DFT results

Q: What does r2SCAN give for CaCu₆Ge₂ in #123?
A: The average partial charge on calcium by Bader partitioning is 1.41 e, the average partial charge on copper by Bader partitioning is -0.06 e and the average partial charge on germanium by Bader partitioning is -0.53 e.

Task: estimate the r2SCAN result for La₂Ir₂In in #127.
Answer: DOS(E_F) 0.45 per eV per atom

Task: estimate the r2SCAN result for szaibelyite (Mg₂[B₂O₄(OH)](OH)).
Answer: enthalpy of formation -2.4 eV per atom

Task: estimate the r2SCAN result for Rb2LiRhH6 in P-3m1.
Answer: magnitude of the Li quadrupole coupling constant 0.302 MHz, maximum lithium nuclear quadrupole resonance (NQR) frequency 0.151 MHz, V_zz at the Rh nucleus 0.99 ×10²¹ V/m², EFG asymmetry parameter η at the Rh site 0.00, V_zz at the H nucleus 0.98 ×10²¹ V/m² and EFG asymmetry parameter η at the H site 0.15